Simulation summary

## CH2N4 (space group P1), at 4 GPa
HISS results
calculated smallest direct gap: 7.118 eV

## tetragonal BaMgAl (space group I4/mmm)
DFT-PBEsol results
lowest optical phonon at the zone centre (negative if imaginary): 68.17 cm⁻¹

## monoclinic InGaV₂O₈ (space group C2/m)
DFT-PBEsol results
bulk modulus: 92 GPa

## monoclinic ZnGa₂SeS₃ (space group Cm)
PET-OMat-S+D3(BJ) (machine-learned potential) results
bulk modulus: 50 GPa

## Ga2Al2As3Sb (space group Fmm2)
hybrid DFT (HSE06) results
calculated band gap: 1.34 eV

## orthorhombic Ti₂Co₂Al (space group Immm)
DFT (r2SCAN) results
lattice constant a: 4.052 Å
lattice constant b: 4.998 Å
lattice constant c: 6.715 Å
density: 5.876 g/cm³
mean distance to the nearest neighbour: 2.368 Å

## hexagonal Y₂Ni₂Te (space group P6̄m2)
PET-OMat-S (machine-learned potential) results
shear modulus (Hill average): 24.84 GPa
Young's modulus (Hill average): 67.21 GPa
elastic constant C11: 103.5 GPa
elastic constant C12: 71.97 GPa
elastic constant C13: 53.62 GPa
elastic constant C33: 120.1 GPa

## delafossite AgAlO₂ (space group R3̄m)
DFT (r2SCAN) results
calculated smallest direct gap: 3.396 eV

## monoclinic TlNbOBr₄ (space group C2), at a pressure of 2 GPa
hybrid DFT (HSE06) results
calculated smallest direct gap: 1.915 eV

## orthorhombic Sr₂HfS₄ (space group Pbam)
DFT (r2SCAN) results
longest distance from S to its first shell of neighbours: 2.636 Å

## tetragonal ZnGeN₂ (space group I4̄2d)
N12 results
calculated smallest direct gap: 2.014 eV
experimental value: ZnGeN2 (Pna21): band gap = 3.3 eV (approximate value)

## rhombohedral AlGaSnI₆ (space group R3), +0.5% [11̄00] uniaxial strain
r2SCAN+D3(BJ) results
lowest optical phonon at the zone centre (negative if imaginary): 22.48 cm⁻¹

## orthorhombic InB₄N₃P₂ (space group Imm2)
PET-MAD-S 1.6 (machine-learned potential) results
remark: without LO-TO splitting
highest zone-center phonon frequency: 1000 cm-1

## tetragonal TiNi₂Al₃ (space group P4/mmm)
DFT (LDA) results
remark: doubtful: it includes the strain energy of another functional's geometry
formation energy: -0.62 eV/atom

## tetragonal GaAl₂As₃ (space group I4̄m2)
GLLB-SC results
calculated smallest direct gap: 2.202 eV

## trigonal NiIr₂ (space group P3̄m1), keeping the RuIr₂ lattice
SCAN+rVV10 results
calculated band gap: 0.00 eV

## TaRh2Al (space group P4/mmm)
DFT (LDA) results
volume: 14.0 Å³/atom

## tetragonal LaPt₄Zn₂ (space group I4/mmm)
r2SCAN+rVV10 results
formation energy: -0.70 eV/atom

## hexagonal La₂Cu₂SbP (space group P6̄m2)
DFT-PBEsol results
remark: without LO-TO splitting
highest zone-center phonon frequency: 272 cm-1

## monoclinic Y₂H₂SeS₃ (space group Pm)
r2SCAN+D3(BJ) results
volume: 21.9 Å³/atom

## tetragonal W₂B (space group I4/mcm), +1.5% [100] uniaxial strain
DFT-PBEsol results
remark: without LO-TO splitting
highest zone-center phonon frequency: 582 cm-1

## triclinic Sn₂Ge₂Te₇Se (space group P1)
WC results
remark: doubtful: so small a gap may close between the k-points
calculated band gap: 0.03 eV

## cubic YRhTe (space group F4̄3m), ε_biax = -0.8% in the (111) plane
PET-MAD-S 1.6 (machine-learned potential) results
energy relative to the unstrained cell: 1.228 meV/atom
mean in-plane stress, positive in tension: -1.182 GPa

## rhombohedral Al₂Ni₃As (space group R3̄m)
optB88-vdW results
volume: 13.1 Å³/atom

## Al2S3 (space group C2/m)
optB88-vdW results
calculated band gap: 1.63 eV
experimental value: Al2S3 (α, P61): band gap = 4.1 eV (300 K)

## rhombohedral MgPb₃SnSe₅ (space group R3m)
DFT (r2SCAN) results
remark: without LO-TO splitting
highest zone-center phonon frequency: 233 cm-1

## tetragonal CoCuAl (space group P4/nmm)
DFT-PBEsol results
volume: 11.7 Å³/atom

## VRuNi2 (space group P4/mmm)
hybrid DFT (HSE06) results
elastic constant C13: 182.3 GPa
elastic constant C33: 410.2 GPa
elastic constant C44: 157.0 GPa
Poisson's ratio (Hill average): 0.297
longitudinal speed of sound in a polycrystal: 6.678 km/s
transverse speed of sound in a polycrystal: 3.590 km/s

## monoclinic Tl₂Cu₆SeS₃ (space group Cm)
PET-OMat-S (machine-learned potential) results
volume: 18.8 Å³/atom

## CsRb2Cl3 (space group P-3m1)
hybrid DFT (HSE06) results
lowest optical phonon at the zone centre (negative if imaginary): 43.50 cm⁻¹

## tetragonal AuAg₂In (space group I4̄m2)
hybrid DFT (HSE06) results
density of states within about 0.2 eV of the Fermi level: 0.236 states/eV per atom
mean Fermi velocity: 15.63 10⁵ m/s

## La2Rh (space group Pnnm)
rev-vdW-DF2 results
calculated band gap: 0.00 eV